First-principles data

HSE06 hybrid DFT gives tetragonal ZrO2 (space group P4_2/nmc, #137) (strained +3% in shear between [100] and [001]) a theoretical minimum direct band gap of 5.783 eV. Experiment gives ZrO2 (tetragonal, P42/nmc) a smallest direct gap of 5.87 eV (film, nanostructure, 5 nm layers in Al2O3 nanolaminate, Al2O3 absorption subtracted, optical transmission and reflection).

HSE06 hybrid DFT gives RuRhPbO6 (space group P312) (at 8 GPa) a volume of 11.1 A^3/atom.

vdW-DF-cx gives rhombohedral Sr2AsBr (space group R-3m, #166) (ε_biax = +3.6% in the (0001) plane) a volume of 33.4 A^3/atom.

HSE06 hybrid DFT predicts that orthorhombic NiB (space group Cmcm, #63) (strained +4.5% in shear between [100] and [010]) has a DOS within ~0.2 eV of EF of 0.192 states/eV per atom, an average electron speed at the Fermi level of 6.699 10⁵ m/s, a strain energy of 7.242 meV/atom and a shear stress component of 6.544 GPa.

r2SCAN meta-GGA gives B2PSb (space group Pmc21) a volume of 14.6 A^3/atom.

HSE06 hybrid DFT gives tetragonal Cs2NaAsBr2Cl4 (space group I4/mmm, #139) (remark: doubtful: the cell and its end members may not have kept one structure) an E_mix (ref. Cs2NaAsBr6 and Cs2NaAsCl6, both Fm-3m) of 4.993 meV/atom.

GGA-PBEsol gives triclinic K2Sn2TeSe5 (space group P1, #1) (remark: doubtful: it relaxed to a cell whose proportions differ from the given one's by over 8%) a volume of 32.6 A^3/atom.

SevenNet-l3i5 (machine-learned potential) predicts that tetragonal LaAg2GeSi (space group I4mm, #107) has a heat of formation of -0.47 eV per atom.

GGA-PBEsol predicts that InGaTlSb3 (space group Cc) has a volume of 33.1 A^3/atom.

evGW0@r²SCAN gives β-Ge3N4 (space group P6_3/m, #176) (ε_biax = -3% in the (10-10) plane) a theoretical Eg of 4.43 eV.

OFR2 gives tetragonal Ti2Mo2GeSi (space group P4mm, #99) a DOS within ~0.2 eV of EF of 0.656 states/eV per atom.

GGA-PBEsol gives triclinic Ag2AlAsS4 (space group P1, #1) (ε_biax = +1.6% in the (001) plane) a longest S bond length in the first coordination shell of 2.669 Å and a strain perpendicular to the (001) plane of -1.793 %.

BLYP predicts that trigonal K2NaRhH6 (space group P-3m1, #164) has a heat of formation of -0.37 eV per atom.

HSE06 hybrid DFT predicts that cubic LuNi4Au (space group F-43m, #216) has a DOS within ~0.2 eV of EF of 0.455 states/eV per atom.

DFT-LDA gives TiAu2 (space group I4/mmm) (+2.4% uniaxial strain along [100]) a net magnetization of 0.00 μB per atom.

r2SCAN meta-GGA gives RbCdIrBr4Cl2 (space group C2) (+3.6% biaxial strain in the (100) plane) a strain energy of 5.443 meV/atom and an average in-plane normal stress (+ tensile, − compressive) of 0.628 GPa.

mTASK predicts that rhombohedral TlFeB2O6 (space group R-3, #148) (remark: not the ground state) has a theoretical Eg of 2.20 eV.

B1WC predicts that CsKBaMnBr6 (space group P3m1) has a theoretical Eg of 4.12 eV.

LDA+SOC predicts that hexagonal Ti6AgGa (space group P-6m2, #187) has a theoretical Eg of 0.00 eV.

r²SCAN-L predicts that Mg2NbPd3 (space group P4/mmm) has a DOS within ~0.4 eV of EF of 0.463 states/eV per atom.

PET-OMat-S (machine-learned potential) gives orthorhombic Ba2In6BiSb (space group Amm2, #38) (remark: doubtful: it relaxed to a cell whose proportions differ from the given one's by over 8%) a K0 of 30 GPa.

PET-OMat-S (machine-learned potential) predicts that MgGe2HgTe4 (space group P2/m) (on the lattice of MgSn2HgTe4) (remark: without LO-TO splitting) has a highest optical phonon frequency at Γ of 164 1/cm.

GGA-PBEsol gives orthorhombic KZnAuSe2 (space group Cmme, #67) (remark: doubtful) a static dielectric constant κ of 15.6.

HSE06 hybrid DFT predicts that orthorhombic Cs4Zn2SnSi (space group Amm2, #38) has a volume of 41.9 A^3/atom.